Simulation summary

| Crystal | Symmetry | System | Functional | Result |
|---|---|---|---|---|
| LuNbO3 | Ima2 | gap: HSE06, wavelength: 589, thickness: 500 | r2SCAN with spin-orbit coupling, by independent particles and with the shift to HSE06's gap | spread of the onset of absorption between polarisations with spin-orbit coupling 1.81 eV; absorption coefficient at 589 nm with spin-orbit coupling 0 per μm; limiting solar efficiency of a film 500 nm thick with spin-orbit coupling 17.3 %; electronic permittivity by independent particles with spin-orbit coupling 6.73 |
| Mg2Zn5Al2O14H14Br4Cl2F4 | P-1 | gap: HSE06, wavelength: 589, thickness: 500 | r2SCAN with spin-orbit coupling, by independent particles and with the shift to HSE06's gap | spread of the onset of absorption between polarisations with spin-orbit coupling 3.69 eV; absorption coefficient at 589 nm with spin-orbit coupling 0 per μm; limiting solar efficiency of a film 500 nm thick with spin-orbit coupling 3.2 %; electronic permittivity by independent particles with spin-orbit coupling 3.29; Abbe number with spin-orbit coupling 7.7 |